First-principles data

compound; space group; theory; mean density of states in a window of roughly ±0.4 eV centred on EF [states/eV per atom]
Ge1 La1 Ni1 Sn1; Cmcm, no. 63; PBEsol; 0.430